1. Hf$_4$BN$_3$ (Pm-3m), neutral N self-interstitial (N$_\text{i}$), 32-atom supercell, elemental reference states: optPBE-vdW formation energy 1.62 eV
2. Ti$_2$FePt (P4/mmm): DFT-r2SCAN density of states within about 0.4 eV of the Fermi level 0.818 states/eV per atom
3. Ca$_2$RhZn$_3$ (P6$_3$/mmc): DFT-HSE06 density of states within about 0.4 eV of the Fermi level 0.426 states/eV per atom
4. WCo$_2$Ni (P4/mmm), substitutional Ag impurity at the Ni site (Ag$_\text{Ni}$), 1 of 8 replaced: optB86b-vdW (remark: doubtful: the average over energy may be far from the value at the Fermi level itself, and can even change the other way) density of states within about 0.4 eV of the Fermi level 0.930 states/eV per atom
5. VMnGa (I4mm), neutral vacancy on the vanadium sublattice (v$_\text{V}$), supercell size: 27 atoms: DFT-PBEsol density of states within about 0.4 eV of the Fermi level 0.770 states/eV per atom
6. SrCuMnTe$_3$ (P2$_1$/m): MACE-MPA-0 (machine-learned potential) volume 28.1 Å³ per atom
7. YTiCu$_6$ (Pmm2): WC (remark: doubtful: it includes the strain energy of another functional's geometry) formation energy -0.10 eV per atom
8. FeCoRh2As4 (Cc): optPBE-vdW (remark: doubtful: it includes the strain energy of another functional's geometry) energy of mixing from CoRhAs2 and FeRhAs2 in the Pmn21 structure -5.249 meV/atom
9. fergusonite lutetium niobate(110) surface (C2/c), slab thickness = 14.0 Å: DFT-r2SCAN surface energy 1.25 J/m²
10. Zr$_5$AlSb$_3$ (P6$_3$/mcm): DFT-PBEsol density of states within about 0.4 eV of the Fermi level 0.480 states/eV per atom
11. Zr2WCr3 (R-3m): DFT-PBEsol density of states within about 0.4 eV of the Fermi level 0.772 states/eV per atom
12. PdPtNi$_2$Sn$_4$ (P4mm): DFT-r2SCAN lattice constant a 3.671 Å, lattice constant c 5.361 Å, density 10.27 g/cm³, mean distance to the nearest neighbour 2.639 Å, mean distance from Pd to its 10 nearest neighbours 2.893 Å, mean distance from Pt to its 10 nearest neighbours 2.898 Å